formula; symmetry; case; functional; result
Li5Al4; No. 164; -; PBEsol; "lattice constant a 4.427 Å; lattice constant c 8.353 Å"
ZrTiN2; No. 12; hafnium dopant on a zirconium site (site 2 of 2), 16.7% Hf substitution; PBEsol; "lattice constant a 5.372 Å; lattice constant b 9.336 Å; lattice constant c 5.369 Å; mean distance from the doped site to its 6 nearest neighbours 2.191 Å; change in volume per atom -0.361 %"
CoNiSi4; No. 12; -; PBEsol; "lattice constant a 12.51 Å; lattice constant b 3.768 Å; lattice constant c 6.536 Å; density 5.038 g/cm³; mean distance to the nearest neighbour 2.292 Å; β of the conventional cell 100.1 °"
RbMoRuAs2; I-4m2; -; PBE; "lattice constant a 3.892 Å; lattice constant c 15.50 Å; density 6.116 g/cm³; mean distance to the nearest neighbour 2.743 Å; shortest distance between two atoms 2.541 Å"
willemite-II Si3N4; -; oxygen dopant on a nitrogen site, 1 out of 16; PBEsol; "lattice constant a 6.490 Å; mean distance from the doped site to its 3 nearest neighbours 1.825 Å; change in volume per atom 0.783 %"
GeSi3C3Sn; No. 25; -; r²SCAN; "lattice constant a 3.332 Å; lattice constant b 6.803 Å; lattice constant c 4.912 Å; density 4.647 g/cm³; mean distance to the nearest neighbour 1.978 Å; mean distance from Si to its 2 nearest neighbours 1.914 Å"
Mn2As; -; (100) film, about 7 Å thick; PBEsol; "lattice constant a 3.555 Å; lattice constant b 6.249 Å; mean distance to the nearest neighbour 2.414 Å; height between the outermost atoms 5.519 Å"
HfZrTi2O8; No. 44; -; r²SCAN; "lattice constant a 6.675 Å; lattice constant b 6.693 Å; lattice constant c 6.199 Å; density 5.917 g/cm³; mean distance to the nearest neighbour 1.972 Å; shortest distance between two atoms 1.939 Å"